clean (0001) surface of cobalt, surface Co atom (bonded to 9 Co, and to C and Al of the adsorbate; 0.1 Å above the adsorbate-free surface's top heavy atom) beside the adsorbed product of the step AlMe* → Al* + Me* (earlier: AlMe3 monomer dissociates at its bond to Me, then the fragment gives Me to the face), surface coverage 1.19 nm⁻² by RPBE ΔSCF on r²SCAN+rVV10 geometries (remark: its lab check passed, but had no case like this; the product may have lower forms; about the mean of a spin-split line) → Co 2p3/2 core-level shift with respect to the substrate line -0.19 eV